Simulation summary

compound  method  remark  activation energy relative to the separately adsorbed reactants [eV]
surface reaction H$_{2}$O* + Cl* ⟶ HCl* + OH* on the Mo(111) slab  rev-vdW-DF2  this method missed its lab check; freeing the products takes more than this barrier; a lower minimum lies just before the saddle; only an estimate, as no saddle converged; a reactant or product has no intact minimum  1.46
surface reaction CH$_{3}$C(CH)C(CH$_{2}$)CH$_{3}$* + O* ⟶ CH$_{3}$C(C)C(CH$_{2}$)CH$_{3}$* + OH* on the Ru(10-15) slab  RPBE//rev-vdW-DF2  -  1.01
the reaction RhCl(PF3)2* + Si* → Rh(PF3)2* + SiCl* on Rh(111)  r²SCAN+rVV10//rev-vdW-DF2  the same calculation in rev-vdW-DF2 missed its lab check; the saddle is only one stage's, and another may be higher; DFT didn't follow the whole path; the slab's lower magnetic state isn't used  0.36